DFT results

## c-Si, Au at an interstitial site, charge 0, spin 1/2, about Td symmetry, nucleus: Si with 4 Si at 2.35 to 2.36 Å, 9.74 Å from the atom with the most spin, mean of 12 alike
hybrid DFT (HSE06) results
remark: this charge is never the stable one; probably depends on the cell's size; the isotropic part lacks core polarization
Si-29 contact hyperfine constant: -3.49 MHz
axial component b of the ²⁹Si hyperfine tensor (A∥ = a + 2b): -0.29 MHz